Simulation summary

According to r2SCAN+U, F₉Ge₃Mo in Cc has a mean Bader basin volume (Ge) of 20.8 Å³, a mean Bader basin volume (Mo) of 13.2 Å³ and a mean Bader basin volume (F) of 15.8 Å³. According to r2SCAN+rVV10, C16H16N2O2S in P-1 has a mean Bader basin volume (C) of 9.9 Å³, a mean Bader basin volume (H) of 6.0 Å³, a mean Bader basin volume (O) of 15.5 Å³, a mean Bader basin volume (N) of 12.9 Å³ and a mean Bader basin volume (S) of 31.9 Å³. According to r2SCAN+rVV10, BrInPbSe₂ in P2₁/m has a mean Bader basin volume (Pb) of 29.6 Å³, a mean Bader basin volume (In) of 18.8 Å³, a mean Bader basin volume (Se) of 32.1 Å³ and a mean Bader basin volume (Br) of 39.4 Å³. At the r2SCAN meta-GGA level, Al₃Ge₂Nb₃Ni in P6̄2m shows a mean Bader basin volume (Nb) of 15.8 Å³, a mean Bader basin volume (Ni) of 22.2 Å³, a mean Bader basin volume (Al) of 7.5 Å³ and a mean Bader basin volume (Ge) of 22.1 Å³. At the r2SCAN+rVV10 level, Cl₅Cs₂LiSr in Cmc2₁ shows a mean Bader basin volume (Cs) of 37.7 Å³, a mean Bader basin volume (Li) of 3.8 Å³, a mean Bader basin volume (Sr) of 19.0 Å³ and a mean Bader basin volume (Cl) of 37.7 Å³. According to r2SCAN meta-GGA, FeGa₂Rh₃ in P3̄m1 has a mean Bader basin volume (Fe) of 10.0 Å³, a mean Bader basin volume (Rh) of 16.3 Å³ and a mean Bader basin volume (Ga) of 10.9 Å³. According to r2SCAN meta-GGA, Mo₆Nb₂VW₃ in Immm has a mean Bader basin volume (Nb) of 14.0 Å³, a mean Bader basin volume (V) of 10.7 Å³, a mean Bader basin volume (W) of 18.0 Å³ and a mean Bader basin volume (Mo) of 16.2 Å³. According to r2SCAN meta-GGA, Sc in R3̄m has a mean Bader basin volume (Sc) of 23.2 Å³. At the r2SCAN meta-GGA level, Ga₄Ir₂RhSr in R3̄m shows a mean Bader basin volume (Sr) of 19.7 Å³, a mean Bader basin volume (Rh) of 15.5 Å³, a mean Bader basin volume (Ir) of 23.9 Å³ and a mean Bader basin volume (Ga) of 14.7 Å³. According to r2SCAN meta-GGA, Au₂Si₂Y₅ in Cmce has a mean Bader basin volume (Y) of 16.7 Å³, a mean Bader basin volume (Au) of 36.6 Å³ and a mean Bader basin volume (Si) of 30.4 Å³. At the r2SCAN meta-GGA level, LaZrAl4 in F-43m shows a mean Bader basin volume (La) of 22.2 Å³, a mean Bader basin volume (Zr) of 18.8 Å³ and a mean Bader basin volume (Al) of 19.9 Å³. At the r2SCAN meta-GGA level, Al₈PtSc₂ in P4/mmm shows a mean Bader basin volume (Sc) of 11.6 Å³, a mean Bader basin volume (Pt) of 38.8 Å³ and a mean Bader basin volume (Al) of 15.9 Å³. At the r2SCAN meta-GGA level, AlGaNbZn in I4̄m2 shows a mean Bader basin volume (Nb) of 16.7 Å³, a mean Bader basin volume (Zn) of 16.6 Å³, a mean Bader basin volume (Ga) of 16.8 Å³ and a mean Bader basin volume (Al) of 12.6 Å³. According to r2SCAN meta-GGA, Au₂MgY₃ in P4/mmm has a mean Bader basin volume (Y) of 18.0 Å³, a mean Bader basin volume (Mg) of 27.8 Å³ and a mean Bader basin volume (Au) of 33.1 Å³. According to r2SCAN+rVV10, Ge₂Sb₂Te₅ in Cm has a mean Bader basin volume (Ge) of 21.0 Å³, a mean Bader basin volume (Sb) of 25.5 Å³ and a mean Bader basin volume (Te) of 37.0 Å³. According to r2SCAN meta-GGA, Ir₂RhW in Amm2 has a mean Bader basin volume (W) of 12.3 Å³, a mean Bader basin volume (Rh) of 13.8 Å³ and a mean Bader basin volume (Ir) of 15.6 Å³. At the r2SCAN meta-GGA level, Cu₄PdZn₁₅ in P4/mmm shows a mean Bader basin volume (Pd) of 17.5 Å³, a mean Bader basin volume (Cu) of 13.2 Å³ and a mean Bader basin volume (Zn) of 13.0 Å³. At the r2SCAN meta-GGA level, AgAl₂Zn in R3m shows a mean Bader basin volume (Ag) of 18.4 Å³, a mean Bader basin volume (Zn) of 16.0 Å³ and a mean Bader basin volume (Al) of 14.5 Å³. At the r2SCAN meta-GGA level, AlBiCo₂Nb₂ in I4̄2d shows a mean Bader basin volume (Nb) of 15.9 Å³, a mean Bader basin volume (Co) of 19.1 Å³, a mean Bader basin volume (Al) of 8.3 Å³ and a mean Bader basin volume (Bi) of 24.1 Å³. According to r2SCAN meta-GGA, Ga₄MnPt₃Y₂ in P4̄m2 has a mean Bader basin volume (Y) of 15.6 Å³, a mean Bader basin volume (Mn) of 14.0 Å³, a mean Bader basin volume (Pt) of 25.6 Å³ and a mean Bader basin volume (Ga) of 15.3 Å³. At the r2SCAN meta-GGA level, La2Au4Zn5 in Fmmm shows a mean Bader basin volume (La) of 22.9 Å³, a mean Bader basin volume (Au) of 24.0 Å³ and a mean Bader basin volume (Zn) of 15.9 Å³. According to r2SCAN meta-GGA, ZrAuSn2 in P4/nmm has a mean Bader basin volume (Zr) of 16.2 Å³, a mean Bader basin volume (Au) of 21.6 Å³ and a mean Bader basin volume (Sn) of 24.1 Å³. At the r2SCAN meta-GGA level, Mn₃NiV₄ in Pmmm shows a mean Bader basin volume (V) of 11.2 Å³, a mean Bader basin volume (Mn) of 14.6 Å³ and a mean Bader basin volume (Ni) of 15.0 Å³. According to r2SCAN+rVV10, Cd₄MnS₅ in R3m has a mean Bader basin volume (Cd) of 20.3 Å³, a mean Bader basin volume (Mn) of 14.6 Å³ and a mean Bader basin volume (S) of 29.4 Å³. According to r2SCAN+rVV10, CsRb2At3 in P-3m1 has a mean Bader basin volume (Cs) of 42.8 Å³, a mean Bader basin volume (Rb) of 31.6 Å³ and a mean Bader basin volume (At) of 71.0 Å³. At the r2SCAN meta-GGA level, Na3HPo in Pm-3m shows a mean Bader basin volume (Na) of 10.2 Å³, a mean Bader basin volume (H) of 17.6 Å³ and a mean Bader basin volume (Po) of 63.0 Å³. According to r2SCAN+U+rVV10, F₂MnO₆S₂ in P3̄ has a mean Bader basin volume (Mn) of 9.8 Å³, a mean Bader basin volume (S) of 3.6 Å³, a mean Bader basin volume (O) of 16.2 Å³ and a mean Bader basin volume (F) of 15.0 Å³. At the r2SCAN+rVV10 level, GeTa2Te4 in P21/c shows a mean Bader basin volume (Ge) of 17.7 Å³, a mean Bader basin volume (Ta) of 15.0 Å³ and a mean Bader basin volume (Te) of 34.2 Å³. At the r2SCAN meta-GGA level, CLa₂O₅ in C2/c shows a mean Bader basin volume (La) of 18.6 Å³, a mean Bader basin volume (C) of 3.0 Å³ and a mean Bader basin volume (O) of 14.9 Å³. At the r2SCAN meta-GGA level, Ir₂La₃Pt₂Si₄ in Immm shows a mean Bader basin volume (La) of 20.4 Å³, a mean Bader basin volume (Ir) of 21.9 Å³, a mean Bader basin volume (Pt) of 26.1 Å³ and a mean Bader basin volume (Si) of 15.4 Å³. According to r2SCAN meta-GGA, BiK₃O₈P₂ in P2₁/m has a mean Bader basin volume (K) of 18.1 Å³, a mean Bader basin volume (Bi) of 16.9 Å³, a mean Bader basin volume (P) of 2.8 Å³ and a mean Bader basin volume (O) of 15.5 Å³. At the r2SCAN meta-GGA level, Fe₃Sn₅Y₂ in C2/m shows a mean Bader basin volume (Y) of 17.2 Å³, a mean Bader basin volume (Fe) of 16.0 Å³ and a mean Bader basin volume (Sn) of 25.8 Å³.